Simulation summary

B1 CaS
functional: r²SCAN
magnetic moment per atom: 0.00 μB/atom

TaRe (Pm-3m, no. 221)
functional: r²SCAN
magnetic moment per atom: 0.00 μB/atom

double perovskite Sr<sub>2</sub>MgWO<sub>6</sub> (I4/m, no. 87)
functional: r²SCAN
magnetic moment per atom: 0.00 μB/atom

V<sub>2</sub>O<sub>5</sub> (Cmm2, no. 35)
functional: r2SCAN+rVV10
magnetic moment per atom: 0.00 μB/atom

Sc<sub>4</sub>NCl<sub>6</sub> (Pbam, no. 55)
functional: r2SCAN+rVV10
magnetic moment per atom: 0.00 μB/atom

RbHClF (Cm, no. 8)
functional: PBEsol
magnetic moment per atom: 0.00 μB/atom

Li2Ge4Te5 (P-3m1)
functional: r2SCAN+rVV10
magnetic moment per atom: 0.00 μB/atom

LaSbS3 (Pna21)
functional: r²SCAN
magnetic moment per atom: 0.00 μB/atom

Ag<sub>2</sub>PtO<sub>3</sub> (C2/m, no. 12)
functional: HSE06
magnetic moment per atom: 0.00 μB/atom

NaAu<sub>3</sub>Te<sub>2</sub> (R-3m, no. 166)
functional: r²SCAN
magnetic moment per atom: 0.00 μB/atom

PbLaYO2 (C2/m)
functional: r2SCAN+rVV10
magnetic moment per atom: 0.00 μB/atom

KSn<sub>2</sub>SbTe<sub>4</sub> (C2/m, no. 12)
functional: r2SCAN+rVV10
magnetic moment per atom: 0.00 μB/atom

La2ThO4I2 (I4/mmm)
functional: r2SCAN+D4
magnetic moment per atom: 0.00 μB/atom

CaIn2 (P63/mmc)
functional: r²SCAN
magnetic moment per atom: 0.00 μB/atom

RbB2F7 (C2)
functional: r2SCAN+rVV10
magnetic moment per atom: 0.00 μB/atom

triclinic MoO<sub>3</sub>·H<sub>2</sub>O
functional: r2SCAN+D4
magnetic moment per atom: 0.00 μB/atom